Ca2CrTaO6 (C2/m) / MACE-MPA-0+D3(BJ) (machine-learned potential) (remark: without LO-TO splitting) / ω$_{max}$(Γ): 838 cm^-1
C6H6BrN (P21/m), at 1.5 GPa / rVV10 (remark: without LO-TO splitting) / ω$_{max}$(Γ): 3140 cm^-1
HfNaK$_2$OF$_5$ (I4mm, tetragonal) / SevenNet-l3i5 (machine-learned potential) (remark: without LO-TO splitting) / ω$_{max}$(Γ): 768 cm^-1
C2H6N10S2 (P-1), at 4.5 GPa / PET-OMat-S+D3(BJ) (machine-learned potential) (remark: without LO-TO splitting) / ω$_{max}$(Γ): 3063 cm^-1
PuB$_{12}$ (Fm-3m, cubic) / PET-OMat-S (machine-learned potential) (remark: without LO-TO splitting) / ω$_{max}$(Γ): 1032 cm^-1
Pb$_2$NiBa (Cmcm, orthorhombic) / SevenNet-l3i5 (machine-learned potential) (remark: without LO-TO splitting) / ω$_{max}$(Γ): 152 cm^-1
K$_3$BrI$_2$ (Imm2, orthorhombic) / PBEsol (remark: without LO-TO splitting) / ω$_{max}$(Γ): 121 cm^-1
Au$_2$Lu (P6/mmm, hexagonal), ε_[0001] = +3.6%, uniaxial / r²SCAN (remark: without LO-TO splitting) / ω$_{max}$(Γ): 157 cm^-1
Mo$_2$TiSi$_2$C$_5$ (P3m1, trigonal) / PET-OMAD-S (machine-learned potential) (remark: without LO-TO splitting) / ω$_{max}$(Γ): 810 cm^-1
ZnPt$_4$Mn (P4/mmm, tetragonal) / PBEsol (remark: not the ground state; without LO-TO splitting) / ω$_{max}$(Γ): 258 cm^-1
NaAg3HfTe4 (P-43m) / PBEsol (remark: without LO-TO splitting) / ω$_{max}$(Γ): 206 cm^-1
IrFeCaGe$_2$ (I-4m2, tetragonal) / SevenNet-l3i5 (machine-learned potential) (remark: without LO-TO splitting) / ω$_{max}$(Γ): 240 cm^-1
InPO$_4$ (P6$_2$22, hexagonal) / PBEsol (remark: without LO-TO splitting) / ω$_{max}$(Γ): 1170 cm^-1
W$_2$ZrHfSi$_4$ (Pmmm, orthorhombic) / PET-OMat-S (machine-learned potential) (remark: without LO-TO splitting) / ω$_{max}$(Γ): 414 cm^-1
CdNa$_2$Br$_4$ (Cmmm, orthorhombic) / PBEsol (remark: without LO-TO splitting) / ω$_{max}$(Γ): 185 cm^-1
Pt$_3$MgLiSi (R3m, rhombohedral) / PET-OMAD-S (machine-learned potential) (remark: without LO-TO splitting) / ω$_{max}$(Γ): 396 cm^-1